Computed values

Y4C7 (P21/c) was studied in r²SCAN, where its bulk modulus equals 121 GPa. Within r²SCAN, DyCd4 (Imma) is found to have a bulk modulus of 61 GPa. Within r²SCAN, Dy5SiS5 (C2/m, no. 12) is found to have a bulk modulus of 76 GPa. Within r²SCAN, Ce3Al (P63/mmc) is found to have a bulk modulus of 37 GPa.